First-principles data

low-density non-crystalline InGaZnO4 (mass density 5.24 g/cm³), O atom (bonded to 1 In and 3 Zn at 1.89 to 2.28 Å), defect-free quenched configuration #2 by LAK on r2SCAN geometries (remark: such values missed their lab check; a learned potential made the glass) → ¹⁷O NMR quadrupolar coupling parameter C_Q -1.97 MHz